{"formula": "α-AlF₃(011̄2) with a single AlF₃ ad-unit", "case": "ligand transfer F* + NbCl5 → Cl* + NbFCl4, which hands Cl to the added Al atom (originally bonded to 5 F), surface unit cell of 1.92 nm²", "xc": "RPBE//r2SCAN+rVV10", "remark": "not checked against measurements", "energy of the most stable bound configuration located relative to reactants at infinite separation [eV]": -0.24, "ΔE_r from the lowest-energy bound state found to the separated products [eV]": 0.29}
{"formula": "OH- and H-passivated Ge(100)-2×1 (one of each per dimer, OH lining one side of the row and H the other)", "case": "surface Ge atom (bonded to 3 Ge, and to O of the adsorbate; 2.8 Å below the adsorbate-free surface's top heavy atom) beside reacted O3 (split into O (on Ge) and O2 (on Ge)), adsorption density 0.78 nm⁻²", "xc": "r2SCAN+rVV10", "remark": "other products may be lower", "Ge-Ge bond length (min) [Å]": 2.45, "longest Ge–Ge bond length [Å]": 2.52, "length of the Ge-O bond to the adsorbed species [Å]": 1.80}